First-principles data

We ran PET-OMat-S (machine-learned potential) on ZnSc4C2S in No. 187 and found that its bulk modulus B_0 is 81 GPa.

We ran MACE-MPA-0 (machine-learned potential) on MgWCl6 in No. 148 and found that its bulk modulus B_0 is 20 GPa.

We ran MACE-MPA-0 (machine-learned potential) on In2TeSe in P4mm and found that its bulk modulus B_0 is 29 GPa.

When Ba2PtI in No. 11 is calculated with PET-MAD-S 1.6 (machine-learned potential), the bulk modulus B_0 is 27 GPa.

When ScHfNi in No. 129 is calculated with PET-OMat-S (machine-learned potential), the bulk modulus B_0 is 93 GPa.

When TiAuZn2 in No. 225 is calculated with DFT (PBEsol), the bulk modulus B_0 is 140 GPa.

When VTaP2 in No. 44 is calculated with DFT (PBEsol), the bulk modulus B_0 is 204 GPa.

We ran Stillinger-Weber (force field) on Zn5SSe3Te in R3m and found that its bulk modulus B_0 is 81 GPa.

When BeCuAuSiSe4 in I-4 is calculated with DFT (PBEsol), the bulk modulus B_0 is 74 GPa.

We ran PET-OMAD-S (machine-learned potential) on antiperovskite Y3SnC and found that its bulk modulus B_0 is 85 GPa.

We ran MACE-MPA-0+D3(BJ) (machine-learned potential) on Na2LiSb in No. 216 and found that its bulk modulus B_0 is 35 GPa.

When KCa2TaO5 in No. 71 is calculated with CAM-B3LYP, the bulk modulus B_0 is 122 GPa.

When NaNbO2 in P63/mmc is calculated with DFT (PBEsol), the bulk modulus B_0 is 153 GPa.

When InGa3S4Te2 in No. 1 is calculated with PET-OMat-S (machine-learned potential), the bulk modulus B_0 is 23 GPa.

When MgZrRu4 in No. 216 is calculated with HSE06 hybrid DFT, the bulk modulus B_0 is 219 GPa.

When AuCu2In in No. 123 is calculated with PET-MAD-S 1.6 (machine-learned potential), the bulk modulus B_0 is 112 GPa.